{"compound": "Sr4SSe3", "space_group": "Cmmm, no. 65", "method": "PET-OMAD-S (machine-learned potential)", "remark": "without LO-TO splitting", "highest zone-center phonon [cm-1]": 195}
{"compound": "C4Cl3CoO4Ge", "space_group": "R3", "method": "r2SCAN+D3(BJ)", "remark": "without LO-TO splitting", "highest zone-center phonon [cm-1]": 2170}
{"compound": "Ni5Nb", "space_group": "C2/m, no. 12", "method": "MACE-MPA-0 (machine-learned potential)", "remark": "without LO-TO splitting", "highest zone-center phonon [cm-1]": 237}
{"compound": "CuBiBaSe3", "space_group": "Cmcm, no. 63", "method": "MACE-MPA-0 (machine-learned potential)", "remark": "without LO-TO splitting", "highest zone-center phonon [cm-1]": 179}
{"compound": "Al5CuFeLa", "space_group": "Imm2, no. 44", "method": "hybrid DFT (HSE06)", "remark": "without LO-TO splitting", "highest zone-center phonon [cm-1]": 447}
{"compound": "AlFe2V", "space_group": "P4/mmm, no. 123", "method": "DFT (r2SCAN)", "remark": "without LO-TO splitting", "highest zone-center phonon [cm-1]": 431}
{"compound": "Hf2OsAl3", "space_group": "P63/mmc", "method": "MACE-MPA-0 (machine-learned potential)", "remark": "without LO-TO splitting", "highest zone-center phonon [cm-1]": 425}
{"compound": "TaLu2YO7", "space_group": "Cmcm, no. 63", "method": "MACE-MPA-0 (machine-learned potential)", "remark": "without LO-TO splitting", "highest zone-center phonon [cm-1]": 862}
{"compound": "PbB2ZrO6", "space_group": "R-3", "method": "MACE-MPA-0 (machine-learned potential)", "remark": "without LO-TO splitting", "highest zone-center phonon [cm-1]": 1156}
{"compound": "GaCoNb", "space_group": "P-62m, no. 189", "method": "SevenNet-0 (machine-learned potential)", "remark": "doubtful: it relaxed to a cell whose proportions differ from the given one's by over 8%; without LO-TO splitting", "highest zone-center phonon [cm-1]": 222}
{"compound": "In2AgCuBa4O8", "space_group": "I4/mmm, no. 139", "method": "MACE-MPA-0 (machine-learned potential)", "remark": "without LO-TO splitting", "highest zone-center phonon [cm-1]": 674}
{"compound": "C14H14N4O6", "space_group": "P-1, no. 2", "system": "+3% uniaxial strain along [100], other dimensions held", "method": "PET-MAD-S 1.6+D3(BJ) (machine-learned potential)", "remark": "without LO-TO splitting", "highest zone-center phonon [cm-1]": 3456}